{"compound": "Nb5V5Cr2", "space_group": "Pmma", "system": "2 + 2 superlattice", "method": "MACE-MPA-0 (machine-learned potential)", "shear modulus (Hill average) [GPa]": 47.99, "Young's modulus (Hill average) [GPa]": 132.7, "Poisson's ratio (Hill average)": 0.383, "longitudinal speed of sound in a polycrystal [km/s]": 5.806, "transverse speed of sound in a polycrystal [km/s]": 2.530, "elastic Debye temperature [K]": 343.4}
{"compound": "NbMoC2", "space_group": "P63/mmc", "method": "PET-OMat-S (machine-learned potential)", "shear modulus (Hill average) [GPa]": 165.2, "Young's modulus (Hill average) [GPa]": 420.9, "elastic constant C11 [GPa]": 503.0, "elastic constant C12 [GPa]": 191.1, "elastic constant C13 [GPa]": 182.4, "elastic constant C33 [GPa]": 701.0}